Computed values

compound & space group & case & method & remark & result & lab value \\
\hline
Cu2NbO6Sb & No. 12 & (11-1) surface & r²SCAN & - & surface formation energy 0.78 J/m² & - \\
CaCl12Cr3Rb4 & No. 148 & - & r²SCAN+rVV10 & - & volume 25.9 Å³ per atom & - \\
CoCuGe2Pd2 & No. 31 & (120) surface, nonmagnetic calculation & r²SCAN & - & surface formation energy 1.23 J/m² & - \\
AlHLiO & No. 6 & - & r²SCAN+rVV10 & - & magnetic moment 0.00 Bohr magnetons per atom & - \\
AlS3Ti & No. 8 & - & r²SCAN+rVV10 & the magnetic order is undecided & max. atomic moment 0.57 Bohr magnetons; saturation magnetisation μ_0M_s 0.00 T; absolute spin polarisation at the Fermi level 4 %; magnetic energy difference ΔE = E_other − EFM (lowest-energy other order) -1 meV per magnetic atom & - \\
NaCl-type lithium iodide & - & - & the RPA on formation and cohesion (on r²SCAN's orbitals) & - & random-phase-approximation (RPA) formation energy -1.41 eV per atom; RPA atomization energy per atom 2.72 eV per atom & formation enthalpy = -270.3 kJ/mol (cubic, 298 K), cohesive energy = 536.62 kJ/mol (298.15 K, atomisation enthalpy at 298 K) \\
CrGe4 & No. 123 & - & r²SCAN & the magnetic order is undecided & magnetic moment 0.45 Bohr magnetons per atom & - \\
In2Se5Tl4 & No. 157 & - & HSE06+D3 & - & formation energy per atom -0.50 eV per atom & - \\
Rb3K(BF4)4 & P-4m2 & - & G0W0 with the Bethe-Salpeter equation (from r²SCAN) & - & calculated G0W0+BSE optical gap 11.53 eV; calculated exciton binding energy included in the optical gap 1.76 eV & - \\
BaMgSb2 & No. 62 & - & r²SCAN+rVV10 & - & volume 32.4 Å³ per atom & - \\
AuBiO5S & No. 113 & - & r²SCAN+rVV10 & - & calculated Eg 0.89 eV & - \\
OTi4 & No. 64 & (221) surface & GGA-PBEsol & - & work function 3.95 eV & - \\
Al2Co2Ge2Mn2Sr & No. 99 & - & r²SCAN & - & volume 16.1 Å³ per atom & - \\
In2MoO6 & No. 15 & - & r²SCAN & - & calculated Eg 2.34 eV & - \\
Al2FeMn & No. 139 & - & r²SCAN & - & shear modulus 71 GPa; tensile modulus 177 GPa & - \\
Cd2Cu2O5 & No. 166 & - & r²SCAN & - & formation energy per atom -0.82 eV per atom & - \\